{"formula": "Ge3Ti5", "sg": "P63/mcm", "case": "Ir-on-Ge substitution, 1 of 12 replaced", "xc": "PET-MAD-S 1.6 (machine-learned potential)", "substitution energy [eV]": 0.41}
{"formula": "Y2RhSi2", "sg": "C2/m", "case": "Pt substituting for Rh, 1 in 6", "xc": "WC", "remark": "doubtful: it includes the strain energy of another functional's geometry", "substitution energy [eV]": -0.27}
{"formula": "AlBInP3", "sg": "Pmn21", "case": "Si-on-In substitution, 1 of 4 replaced", "xc": "r2SCAN+D3(BJ)", "remark": "doubtful", "substitution energy [eV]": 0.70}
{"formula": "AlCo2Ta", "sg": "Fm-3m", "case": "Pb-on-Al substitution, 1 of 8 replaced", "xc": "DFT (r2SCAN)", "substitution energy [eV]": 2.86}
{"formula": "Ni3Ti4", "sg": "R-3", "case": "W-on-Ti substitution (site 1 of 3), 1 of 16 replaced", "xc": "DFT (r2SCAN)", "substitution energy [eV]": -0.43}
{"formula": "CuHf5Pb3", "sg": "P63/mcm", "case": "In-on-Pb substitution, 1 of 12 replaced", "xc": "SG4", "remark": "doubtful: it includes the strain energy of another functional's geometry", "substitution energy [eV]": -0.09}
{"formula": "IrLa2Pd3Sn4", "sg": "C222", "case": "In-on-Pd substitution (4-fold site), 1 of 9 replaced", "xc": "DFT (LDA)", "remark": "doubtful: it includes the strain energy of another functional's geometry", "substitution energy [eV]": 1.18}
{"formula": "La3TiAlS7", "sg": "P63", "case": "Cl substituting for S (site 3 of 3), 1 in 14", "xc": "DFT (r2SCAN)", "substitution energy [eV]": 0.05}
{"formula": "O8Ta2Zn3", "sg": "C2/c", "case": "Cu-on-Zn substitution (site 2 of 2), 1 of 6 replaced", "xc": "DFT (PBEsol)", "substitution energy [eV]": 2.55}
{"formula": "Al4Ga2N3P3", "sg": "Cm", "case": "Cd-on-Ga substitution (4-fold site), 1 of 4 replaced", "xc": "WC", "remark": "doubtful: it includes the strain energy of another functional's geometry", "substitution energy [eV]": 1.48}
{"formula": "Al5Co2", "sg": "P63/mmc", "case": "vanadium-on-Al substitution (next to 6 Al and 6 Co), 1 of 20 replaced", "xc": "SevenNet-0 (machine-learned potential)", "substitution energy [eV]": 0.44}
{"formula": "Sc2VO5", "sg": "I-4", "case": "Nb substituting for V (4-fold site), 1 in 5", "xc": "r2SCAN+rVV10", "remark": "doubtful: it includes the strain energy of another functional's geometry", "substitution energy [eV]": -0.57}
{"formula": "Al3IrTi2", "sg": "P63/mmc", "case": "Ru-on-Ir substitution, 1 of 6 replaced", "xc": "PET-OMat-S (machine-learned potential)", "substitution energy [eV]": 0.88}
{"formula": "Ga5Al3P3As5", "sg": "P3m1", "case": "Si substituting for Ga (site 1 of 5), 1 in 15", "xc": "DFT (PBEsol)", "substitution energy [eV]": 1.31}
{"formula": "6R-tantalum diselenide", "sg": "R3m", "case": "Au-on-Ta substitution (site 1 of 2), 1 of 8 replaced", "xc": "vdW-DF-cx", "remark": "doubtful: it includes the strain energy of another functional's geometry", "substitution energy [eV]": 3.23}
{"formula": "Ti2Co3Al3", "sg": "P4mm", "case": "Zn substituting for Al (12-fold site), 1 in 12", "xc": "DFT (r2SCAN)", "substitution energy [eV]": 0.41}
{"formula": "Ru2CoAl3", "sg": "P-3m1", "case": "Ni substituting for Ru, 1 in 12", "xc": "MACE-MPA-0 (machine-learned potential)", "substitution energy [eV]": -0.05}
{"formula": "HfS3TeZr", "sg": "P2/m", "case": "Nb-on-Hf substitution (4-fold site), 1 of 4 replaced", "xc": "rVV10", "substitution energy [eV]": 1.72}
{"formula": "CdHg4Te8Zn3", "sg": "Cm", "case": "Au-on-Hg substitution (site 1 of 4), 1 of 12 replaced", "xc": "SevenNet-0 (machine-learned potential)", "substitution energy [eV]": -0.01}
{"formula": "Al2BInP4", "sg": "Amm2", "case": "Be-on-B substitution, 1 of 4 replaced", "xc": "hybrid DFT (HSE06)", "remark": "doubtful: it includes the strain energy of another functional's geometry", "substitution energy [eV]": -1.00}
{"formula": "1T-TiS2", "sg": "P-3m1", "case": "Au substituting for Ti, 1 in 9", "xc": "DFT (LDA)", "substitution energy [eV]": 5.41}
{"formula": "6H-BaFeO3", "sg": "P63/mmc", "case": "Ca substituting for Ba (site 2 of 2), 1 in 6", "xc": "DFT (PBEsol)", "substitution energy [eV]": 0.50}
{"formula": "Cu2ZnAl2", "sg": "P2/c", "case": "Ga substituting for Zn, 1 in 6", "xc": "PET-OMat-S (machine-learned potential)", "substitution energy [eV]": -0.02}
{"formula": "Mg3O8Si2Zn", "sg": "P-3m1", "case": "Ga-on-Si substitution, 1 of 6 replaced", "xc": "DFT (PBEsol)", "substitution energy [eV]": 5.30}
{"formula": "Ge2SiSn", "sg": "Amm2", "case": "Sb-on-Si substitution, 1 of 8 replaced", "xc": "hybrid DFT (HSE06)", "remark": "doubtful: it includes the strain energy of another functional's geometry", "substitution energy [eV]": 0.71}
{"formula": "CdMg6O8Zn", "sg": "Cmmm", "case": "Sb-on-Mg substitution (site 2 of 2), 1 of 12 replaced", "xc": "mBEEF", "remark": "doubtful: it includes the strain energy of another functional's geometry", "substitution energy [eV]": 7.94}
{"formula": "Ba3ZrRu2O9", "sg": "P63/mmc", "case": "Cl substituting for O (next to 2 Ru), 1 in 18", "xc": "r2SCAN+D3(BJ)-ATM", "substitution energy [eV]": 1.84}
{"formula": "tricalcium tungstate", "sg": "R-3", "case": "Ta-on-W substitution (site 1 of 2), 1 of 4 replaced", "xc": "r2SCAN+D3(BJ)", "substitution energy [eV]": 0.18}
{"formula": "L12 Rh3Ta", "case": "Pb-on-Ta substitution, 1 of 8 replaced", "xc": "DFT (PBEsol)", "substitution energy [eV]": 2.56}
{"formula": "AgCu2F8La", "sg": "C2", "case": "Au-on-Cu substitution (site 2 of 2), 1 of 4 replaced", "xc": "DFT (PBEsol)", "substitution energy [eV]": 2.19}
{"formula": "InGa4Al3P8", "sg": "Pm", "case": "Ge substituting for Ga (site 3 of 3), 1 in 8", "xc": "MACE-MPA-0 (machine-learned potential)", "substitution energy [eV]": 1.28}
{"formula": "MoPdTa2", "sg": "P4/mmm", "case": "Fe-on-Mo substitution, 1 of 8 replaced", "xc": "DFT (r2SCAN)", "substitution energy [eV]": 0.85}